With r2SCAN, we obtain for FeGe₄P₄ (P1) an electronic permittivity of 16.5, an ionic permittivity of 3.62, a refractive index of 4.06, a birefringence of 0.236, a reflectance below the gap of 0.366 and an electronic polarisability of 31.2 Å³ per formula unit.

Calculations on RuLaCa₂O₆ (Pc) with HSE06 yield an electronic permittivity of 4.67, a refractive index of 2.16, a birefringence of 0.047, a reflectance below the gap of 0.135 and an electronic polarisability of 17.4 Å³ per formula unit.

With r2SCAN, we obtain for BaCl₂·H₂O (Pnma) an electronic permittivity of 2.78, an ionic permittivity of 5.95, a refractive index of 1.67, a birefringence of 0.008, a reflectance below the gap of 0.063 and an electronic polarisability of 10.1 Å³ per formula unit.

With HSE06, we obtain for CaHfO₃ (calcium hafnate) (Cmcm) an electronic permittivity of 3.85, a refractive index of 1.96, a birefringence of 0.015, a reflectance below the gap of 0.106 and an electronic polarisability of 7.49 Å³ per formula unit.